Simulation summary

NbPd$_{2}$ (I4/mmm), (110) slab, 9.4 Å thin film by HSEsol (remark: doubtful: it includes the strain energy of another functional's geometry) => surface formation energy 2.11 J m-2
LaIr$_{2}$GeSi (I4mm), (100) slab, 4.1 Å thin film by r2SCAN+SOC (remark: doubtful: it includes the strain energy of another functional's geometry) => surface formation energy 1.70 J m-2
Ag$_{7}$Cu$_{2}$ (P$\bar{1}$), (100) slab, 9.3 Å thin film by EAM (force field) => surface formation energy 1.18 J m-2
Mg$_{2}$La$_{3}$Pt$_{2}$AuIn (Amm2), (010) slab, 19.7 Å thin film by MACE-MPA-0 (machine-learned potential) => surface formation energy 0.95 J m-2
bismuth cuprate (I4/mmm), (100) slab, 3.9 Å thin film by SevenNet-0 (machine-learned potential) => surface formation energy 0.56 J m-2
C11b Ti$_{2}$Pd, (101) slab, 14.7 Å thin film by mBEEF (remark: doubtful: it includes the strain energy of another functional's geometry) => surface formation energy 2.09 J m-2
YbAg$_{2}$Si$_{2}$ (I4/mmm), (100) slab, 8.3 Å thin film by DFT (r2SCAN) => surface formation energy 1.29 J m-2
TiWP$_{2}$ (P$\bar{3}$m1), (11$\bar{2}$0) slab, 11.2 Å thin film by DFT (r2SCAN) => surface formation energy 1.89 J m-2
La$_{2}$AlSi (Pmc2$_{1}$), (010) slab, 6.1 Å thin film by r2SCAN+rVV10+SOC => surface formation energy 1.21 J m-2
VNi2Al (Fm-3m), (110) surface, 8.1 Å film by mBEEF (remark: doubtful: it includes the strain energy of another functional's geometry) => surface formation energy 2.16 J m-2
CaScZnGa (F-43m), (110) surface, 7.3 Å film by DFT (PBEsol) => surface formation energy 1.00 J m-2
Ba$_{2}$Ag$_{6}$As$_{5}$ (I4/mmm), (101) slab, 8.9 Å thin film by BEEF-vdW (remark: doubtful: it includes the strain energy of another functional's geometry) => surface formation energy 0.56 J m-2